DFT results

Calculations on the (100) V4MnFe3 surface (P-4m2) with DFT (r2SCAN) yield a surface energy per unit area of 2.44 J m-2.